Computed values

Within DFT (LDA), the (11-20) trigonal SrLi₂Se₂ surface (P-3m1) (8.6 Å thick film) (remark: doubtful: it includes the strain energy of another functional's geometry) is found to have a surface energy per unit area of 0.65 J m-2.